| Compound | Symmetry | System | Method | Remark | Result |
|---|---|---|---|---|---|
| IrF6 + AlCl3 → IrClF5 + AlCl2F (gas-phase ligand exchange) | - | - | r²SCAN-D4//ωB97X-D3(BJ) | not checked against measurements; strong spin-orbit coupling is left out | reaction enthalpy at 298 K -57.5 kJ/mol |
| bixbyite In$_{2}$O$_{3}$ | - | Li on the In site, on the In site with 6 O neighbours at a mean 2.19 Å, net spin 1 μB at charge +1 and 0 μB at charge 0 | HISS | the same atoms are lower as another defect; such values missed their lab check | vertical emission energy if radiative (electron capture at charge +1) 1.10 eV; vertical photoionization energy (electron release from charge 0) 3.32 eV |
| amorphous In-Zn-O with In:Zn = 2:1 | - | O vacancy holding one H (charge 0; as H on metal; the missing O was bonded to 2 In and 1 Zn; nearest metals In at 2.0 Å, In at 2.0 Å, Zn at 3.0 Å, Zn at 3.3 Å and In at 3.7 Å) | HSE06 on r²SCAN geometries | not checked against measurements; a learned potential made the glass; it may ionize in a larger cell; this form is never the stable one in HSE06 | standard deviation of the whole ESR pattern from In, Ga and H hyperfine splittings 482.5 mT; standard deviation of the whole ESR pattern from In, Ga and H hyperfine splittings (without the nucleus that adds most) 40.2 mT; participation ratio of the spin (as a share of a cell of about 170 atoms) 0.029 |
| amorphous HfO$_{2}$ surface bearing 6.7 OH groups per nm² | - | reaction O-H* + HfCp2Cl2 → O-Hf(C5H5)2Cl* + HCl (HfCp2Cl2 = dichlorobis(cyclopentadienyl)hafnium) at a full inhibitor layer of butanethiol (bound by BuSH + OH* → C4H9S* + H2O; 3.3 per nm²), less one molecule per cell,, 1.19 nm² cell | HSE06-D3(BJ)//r²SCAN+rVV10 | not checked against measurements; from a constrained structure, not a true saddle; one patch of a glass that a learned potential made | transition-state energy (relative to the separated reactants) -0.85 eV; activation barrier (from the adsorbed state) 0.08 eV; shift of the transition-state energy by the inhibitor (inhibited less uninhibited surface, each at its best site) -0.05 eV |
| tetragonal (P42/nmc) Hf$_{0.5}$Zr$_{0.5}$O$_{2}$ co-doped with La on 12.5% and Ce on 6.25% of the cation sites, with compensating vacancies on 3.12% of the O sites | - | stress-free, one quasi-random Hf13Zr13La4Ce2O62 cell | DFT (LDA) | not checked against measurements; the tetragonal cell is distorted, and is tetragonal only on average | shortest edge of the pseudocubic cell 5.126 Å; middle edge of the pseudocubic cell 5.131 Å; longest edge of the pseudocubic cell 5.139 Å |
| HfSi$_{2}$ | Cmcm | interstitial O | DFT-PBEsol | not checked against measurements | formation energy relative to that of O's most stable site (extreme Hf-rich limit, where a native defect costs no energy) 1.05 eV; formation energy relative to that of O's most stable site (extreme Si-rich limit, where a native defect costs no energy) 0.69 eV; formation energy relative to that of O's most stable site (chemical potentials midway between their two extremes) 0.43 eV |
| Si(100)-(2×1) with two F atoms per dimer, one at each end | - | C atom (bonded to 3 H and N; one of 2 alike) of intact adsorbed HNMe2, coverage 0.85 per nm² | r²SCAN ΔSCF on r²SCAN+rVV10 geometries | not checked against measurements | core-level C 1s binding-energy shift (relative to C bonded to 3 H and N in gaseous HNMe2) 0.40 eV; initial-state part of the C 1s shift (relative to C bonded to 3 H and N in gaseous HNMe2) 2.24 eV; final-state (screening) part of the C 1s shift (relative to C bonded to 3 H and N in gaseous HNMe2) -1.84 eV |
| amorphous HfO$_{2}$ film with Ti$_{3}$AlC(001) top and bottom electrodes | - | O atom (bonded to 3 Hf at 2.13 to 2.25 Å and 1 Ti at 2.31 Å; 2.4 Å into the amorphous HfO2 from the electrode's outer plane) in a stack | LAK ΔSCF on r²SCAN geometries | atoms' shifts narrowly missed their lab check; one small model of the interface; the stack's own moments are left out; the oxide's binding energies are probably too high | core-level O 1s binding energy (from the Fermi level, calibrated to one measured line) 531.29 eV |
| amorphous SiO$_{2}$ surface bearing 4.1 OH groups per nm² | - | reaction OH* + Si(nBu)(OH)3 → C4H11O3Si* + H2O (Si(nBu)(OH)3 = butyltrihydroxysilane), 1.45 nm² cell, gas at 10 Pa | transition-state theory on optB88-vdW//r²SCAN+rVV10 | r2SCAN+rVV10 missed its lab check on sticking probabilities; one patch of a glass that a learned potential made; the adsorbed and transition states count from slightly different forms of the surface; the reference surface relaxed to a lower form; the slab has a lower form; with estimated vibrations | log10 of the net rate per site in s⁻¹, ignoring competing reactions (150 °C) -2.9; log10 of the net rate per site in s⁻¹, ignoring competing reactions (250 °C) -1.4; log10 of the net rate per site in s⁻¹, ignoring competing reactions (350 °C) -1.6; log10 of the net rate per site in s⁻¹, ignoring competing reactions (450 °C) -1.7 |
| clean (0001)-oriented α-Al$_{2}$O$_{3}$ surface | - | N atom (in C2H6N; bonded to 2 C, and to Al of the surface) of the adsorbed product of the step SiMe2(NMe2)2 → SiMe2(NMe2)* + NMe2*, coverage 0.73 per nm² | r²SCAN ΔSCF on r²SCAN+rVV10 geometries | its lab check passed, but had no case like this; the product may have lower forms | core-level N 1s binding energy (from the vacuum level of the adsorbate-free surface, calibrated to one measured line) 401.64 eV |
| gaseous GaCl2Br | - | name: bromodichlorogallium | ωB97M-V//ωB97X-D3(BJ) | - | change in the cation's energy on relaxing from the neutral's geometry -0.48 eV; change in the anion's energy on relaxing from the neutral's geometry -1.40 eV |
| clean (0001) surface of ruthenium | - | H2 adsorbed on a full inhibitor layer of 3-hexyne (bound by hexyne → C6H9* + ½ H2; 3.2 per nm²), 1.57 nm² cell | transition-state theory on r²SCAN+rVV10 | this method missed its lab check on layers' densities and losses | log10 of the prefactor of molecular desorption in s⁻¹ (250 °C) 11.7; log10 of the rate constant of molecular desorption in s⁻¹ (150 °C) 12.1; log10 of the rate constant of molecular desorption in s⁻¹ (250 °C) 12.0; log10 of the rate constant of molecular desorption in s⁻¹ (350 °C) 11.9; log10 of the rate constant of molecular desorption in s⁻¹ (450 °C) 11.9 |